Within optB88-vdW//rev-vdW-DF2, Al(N(CH3)2)F on the Al/Ni-terminated NiAl(110) surface (remark: the same calculation in rev-vdW-DF2 missed its lab check) is found to have a formation energy relative to Al(s), CH4(g), NH3(g), HF(g) and H2(g) of -1.78 eV.
Within r2SCAN+rVV10, the reaction Si-O + H2O → Si-OH + H-O of one molecule with one Si-O bond in amorphous Si4O5N2 (at one 1.61 Å bond picked as typical, with the attacked Si bonded to 3 O and 1 N, and the leaving O to 2 Si at an angle of 149° to the bond) (remark: a learned potential made the glass) is found to have a ZPE(pre-reaction complex) − ZPE(free molecule) − ZPE(empty glass) of 0.10 eV and a zero-point energy (ZPE) contribution to the transition state energy, referenced to the isolated molecule and the empty glass of 0.07 eV.
the gas-phase dissociative ionization e⁻ + AlCl(OtBu) → AlCl⁺ + OtBu + 2 e⁻ was studied in B2GP-PLYP-D3(BJ)//ωB97X-D3(BJ) (remark: not checked against measurements), where its thermochemical threshold at 0 K equals 12.15 eV.
Within rev-vdW-DF2, RuCl2(CO)3 adsorbed on Ru(0001) (remark: some starts fell apart, so it may be short-lived) is found to have a shortest Ru(adsorbate)–Ru(surface) bond length of 2.62 Å, a nearest-neighbour C_ads–Ru_surf distance of 2.11 Å, a nearest-neighbour Cl_ads–Ru_surf distance of 2.45 Å, a d_max(Ru-C) within the adsorbate of 1.99 Å, a d_max(C-O) within the adsorbate of 1.19 Å and a Ru–Cl bond distance in the adsorbate of 2.79 Å.
Within r2SCAN+rVV10, Zn and Ti co-doped wurtzite GaN (4.17% and 4.17% of cation sites, respectively) (zero stress, one Ga44Zn2Ti2N48 SQS supercell, best unconstrained minimum-energy path found for switching 48 f.u.) is found to have a volume per cation at the transition state of 23.28 Å^3, a c/a at the transition state of 1.641 and a calculated Eg (at the transition state) of 2.13 eV.
Within r²SCAN, near-interfacial V_O in an amorphous HfO2/In2O3 bilayer, both layers amorphous (at a depth of 1.3 Å in amorphous In2O3 from interface 1) (remark: one site in one model; shallow levels aren't counted; a nearby site is lower; a lower state of another sort isn't counted; a lower structure may be missing) is found to have a charge state stable throughout the band gap of amorphous In2O3 of 2 e.
Within r2SCAN on HSE06 geometries, interstitial O in 4H-SiC (space group P63mc) (4H polytype, charge -1, spin 1/2, about Cs symmetry, nucleus: C with 4 Si at 1.88 to 1.90 Å, 3.6 Å from the atom with the most spin) (remark: this charge is never the stable one; probably depends on the cell's size) is found to have a net spin within the atom's Voronoi cell of 0.007 electrons.
Within r²SCAN, a complex of a substitutional C impurity at the Si site and an interstitial Na atom in alpha-quartz SiO2 (space group P3_221) (charge 0, C1 symmetry, local vibrational mode: the highest of 2, mainly a stretch of O-C) (remark: its lab check passed, but had no case like this) is found to have a ¹²C→¹³C isotope shift of the harmonic frequency for the defect's C atom of -20.8 cm⁻¹ and a harmonic isotopic shift on replacing ¹⁶O with ¹⁸O at a site 1.32 Å from the defect's C of -32.0 cm⁻¹.
An O atom (bonded to 2 In and 1 Zn at 1.93 to 2.05 Å) in a-InGaZnO4 (cooling rate 270 K/ps) (pristine structure from quench run 8) was studied in r²SCAN (remark: such values missed their lab check; a learned potential made the glass), where its ¹⁷O quadrupolar coupling constant C_Q equals 4.34 MHz and its EFG asymmetry parameter η equals 0.78.
Ge-site-doped SiGe (F-43m) with 2.2×10²⁰ In atoms per cm³ (0.926% of that sublattice) (ordered alloy, periodically repeated neutral dopants, lattice constants fixed at the undoped r2SCAN values, no SOC) was studied in r²SCAN (remark: not checked against measurements), where its rigid-band Fermi energy measured downward from the valence band edge of the dopant-free host at matched hole density equals 0.137 eV and its D(EF) for rigid bands of the pure host at matched hole density equals 2.5e+21 per eV per cm³.
Within r2SCAN ΔSCF on r2SCAN+rVV10 geometries, a surface O atom (bonded to Ir, and to C of the adsorbate; 0.8 Å above the adsorbate-free surface's top heavy atom) beside intact adsorbed hexafluoroacetylacetone (enol) on Ir(111)-(2×2)-O (θ = 1/4, fcc sites) (surface coverage 0.98 nm⁻²) (remark: its lab check passed, but had no case like this; a bond of the surface opens) is found to have an O 1s BE (vs. EF, one-point calibration to experiment) of 530.42 eV.
An O atom (bonded to 2 In and 2 Zn at 1.94 to 2.32 Å) (the lower in coupling of 2 such) in amorphous oxide with a metal composition of In:Ga:Zn = 2:1:3 (pristine structure from quench run 2) was studied in r²SCAN (remark: such values missed their lab check; a learned potential made the glass), where its ¹⁷O quadrupolar coupling constant C_Q equals -1.87 MHz and its EFG asymmetry parameter η equals 0.55.
Within r2SCAN+rVV10, a 5-layer stack of MoS2 in AbA CaC AbA CaC AbA stacking (sites lettered from the bottom, anions in capitals) (remark: not checked against measurements) is found to have an average electrostatic potential at the atoms of layer 2 relative to those of layer 1 (layers numbered from the bottom) of 61.6 mV, an interlayer electron transfer from layer 1 up to layer 2 of -1.81 ×10¹² cm⁻², an average electrostatic potential at the atoms of layer 3 relative to those of layer 2 (layers numbered from the bottom) of -54.0 mV, an interlayer electron transfer from layer 2 up to layer 3 of 1.80 ×10¹² cm⁻², an average electrostatic potential at the atoms of layer 4 relative to those of layer 3 (layers numbered from the bottom) of 54.0 mV and an interlayer electron transfer from layer 3 up to layer 4 of -1.80 ×10¹² cm⁻².
Within r2SCAN+rVV10, polar orthorhombic (Pca21) Hf0.5Zr0.5O2 with Ca on 3.12% of the cation sites and compensating vacancies on 1.56% of the O sites ((111) film at 0% biaxial strain, one quasi-random Zr16Hf15CaO63 cell, single domain, axis 1 the long one and 3 along the polarization as counted from fluorite) is found to have an e33 (clamped-ion) of 0.60 C/m2, an internal-strain term of e33 of -1.97 C/m2 and a clamped-ion elastic constant C33 of 430 GPa.
Within PBE0-D3(BJ)/SMD//B3LYP-D4 with 12 explicit outer waters, the formation of [Cu(C2H3N3)(H2O)2]⁺ from [Cu(H2O)4]⁺ and C2H3N3 in water with loss of 2 H2O (ligand, in any protonation state: 1,2,4-triazole) (remark: the same calculation in ωB97M-V/SMD missed its lab check; the method's mean absolute error on like measurements is 2.2 log units; a structure keeps a stray imaginary mode) is found to have a log10 K_assoc at T = 25 °C of 4.1.
the gas-phase reaction SeMePh → SeMe + Ph was studied in r2SCAN-D4//PBE0-D3(BJ) (remark: not checked against measurements), where its BDE_298 equals 292.5 kJ mol⁻¹.
Within ωB97M-V//r2SCAN+rVV10, benzoic acid adsorbed on a-Si3N4 with 4.3 NH2/nm² and 4.3 NH/nm² (1.16 nm² periodic slab model) (remark: not checked against measurements; one patch of a glass that a learned potential made; the slab has a lower form) is found to have a ΔE_ads for the molecularly adsorbed state (negative = stable) of -1.13 eV.
An interstitial H atom in hexagonal BN (at the measured lattice, charge 0, spin 1/2, about C3v symmetry, nucleus: H with 1 B at 1.37 Å, part of the defect and with the most spin) was studied in DD-PBE0 on HSE06 geometries (remark: this charge is never the stable one), where its ¹H Fermi contact coupling equals 973 MHz, its T(¹H) (A∥ = A_iso + 2T) equals 7.46 MHz and its net spin within the atom's Voronoi cell equals 0.440 electrons.
Within B2GP-PLYP-D3(BJ)//ωB97X-D3(BJ), the gas-phase ion-pair formation e⁻ + GaMe2(hfac) → GaMe2⁺ + hfac⁻ + e⁻ (hfac: hexafluoroacetylacetonato) (remark: not checked against measurements) is found to have a thermochemical threshold at 0 K of 6.85 eV.
the gas-phase dissociative electron attachment e⁻ + EtPO3H2 → CH2P(O)(OH)2⁻ + CH3 (parent molecule: ethylphosphonic acid) was studied in PBE0-D3(BJ)//ωB97X-D3(BJ) (remark: not checked against measurements), where its thermochemical threshold at 0 K equals 2.04 eV.
H3O⁺-mediated Si–N hydrolysis in the SiN_x cluster model Si(NH2)2F-NH2 in aqueous acid (1 M etchant, 3 more waters treated explicitly, associative channel) was studied in DLPNO-CCSD(T)/CBS//B3LYP-D4 plus ωB97M-V/SMD solvation (remark: this method missed its lab check), where its G_rel of the 5th intermediate (adduct, T = 25 °C, referenced to separated reactants) equals -47.4 kJ mol⁻¹, its G(TS5) − G(separated reactants) at 25 °C for the step with 3 H transfers equals -31.2 kJ mol⁻¹, its free-energy change for forming the sixth intermediate (adduct) from the separated reactants at 25 °C equals -125.7 kJ mol⁻¹, its ΔG(isolated reactants → TS6) at 25 °C with the Si-N bond breaking in TS6 equals -88.3 kJ mol⁻¹ and its G_rel of the product complex (25 °C, reference: infinitely separated reactants) equals -126.0 kJ mol⁻¹.
antipolar orthorhombic Hf0.5Zr0.5O2 (Pbca) with 6.25 cat.% La, 3.12 cat.% Si and charge-compensating oxygen vacancies (1.56% of O sites) (fully relaxed, single Zr15Hf14La2SiO63 SQS) was studied in r2SCAN+rVV10, where its average effective coordination number of La equals 6.6, its average length of bonds to La equals 2.405 Å, its average effective coordination number of Hf equals 6.6, its average length of bonds to Hf equals 2.126 Å, its average effective coordination number of Zr equals 6.7 and its average length of bonds to Zr equals 2.149 Å.
Within RPBE//rev-vdW-DF2, SiI3_ads → SiI2_ads + I_ads on silicon-terminated Mo3Si(110) (remark: not checked against measurements) is found to have an energy of reaction with all species adsorbed separately of 0.05 eV.
Within ωB97M-V without VV10//ωB97X-D3(BJ), gaseous SiCl3(OiPr) (name: trichloro(isopropoxy)silane) is found to have a net dipole moment of 2.23 D.
HCl/hydroxylated In2O3(111) (bixbyite, 4.5 HCl per nm² adsorbed on a surface with 3.4 bridging OH per nm²) (in-plane supercell area: 1.78 nm2) was studied in r2SCAN+rVV10 (remark: a rebuilt layer, which a real surface needn't reach), where its VBM of the upper half of the slab vs. vacuum equals -7.53 eV and its CBM of the slab's upper half vs. vacuum equals -5.91 eV.
an N vacancy near the interface of Si3N4 on the polar faces of Al0.25Ga0.75N (2.3 Å into the amorphous Si3N4 from interface 2, the N face, (000-1), of Al0.25Ga0.75N against Si3N4, at a site bonded to 3 Si, Fermi level at the VBM of Al0.25Ga0.75N, against N2 molecules) was studied in r²SCAN (remark: one site in one model; a nearby site is lower; a lower state of another sort isn't counted; the defect moves or rebonds away from this site; not checked against measurements), where its formation energy (q = +1) equals 0.72 eV and its formation energy (q = 0) equals 3.16 eV.
Nb-doped 2H-MoS2 (P63/mmc, 12.5% of Mo sites substituted, 2.3×10²¹ cm⁻³) (neutral dopants periodically arranged in the layered bulk, cell fixed to the undoped r2SCAN+rVV10 one, spin-orbit interaction omitted) was studied in HSE06 on r2SCAN+rVV10 geometries (remark: this method missed its lab check), where its optical mass for E ∥ c in the rigid-band model of the undoped crystal at matched hole density equals 1.16 m_0 and its Drude optical mass transverse to c for the rigid valence bands of the undoped host with the same number of holes equals 0.786 m_0.
Within optB86b-vdW, a 3-layer stack of H-MoTe2 in AbA BcB CbC stacking (anion positions in capital letters, lowest atomic plane first) (remark: not checked against measurements) is found to have an interlayer distance between the facing atomic planes of layers 1 and 2 from the bottom of 3.449 Å and an interlayer distance between the facing atomic planes of layers 2 and 3 from the bottom of 3.406 Å.
Within CCSD(T)//ωB97X-D3(BJ), the gas-phase dissociative electron attachment e⁻ + HNSi → SiN⁻ + H (parent molecule: iminosilylene) (remark: not checked against measurements) is found to have a thermochemical threshold at 0 K of 2.39 eV.
WHO2Cl adsorbed on W(110) was studied in RPBE//rev-vdW-DF2 (remark: the same calculation in rev-vdW-DF2 missed its lab check; some starts fell apart, so it may be short-lived), where its reaction energy to form it from solid tungsten and gaseous HCl, H2O and H2 equals -2.67 eV.
the reaction ScCpCl* → ScCl* + (Cp)* on Sc/Si-terminated ScSi(010) (axes c < a < b) was studied in rev-vdW-DF2 (remark: this method puts whole depositions too far uphill; the program warned about an electronic state), where its energy of reaction with all species adsorbed separately equals 1.01 eV.
single-layer Ga2S3 with an α-In2Se3-type structure (-4% equibiaxial strain, relaxation seeded with a polar structure, top/bottom metal coordination 6/4) was studied in DFT-LDA (remark: not checked against measurements), where its calculated Eg equals 1.46 eV.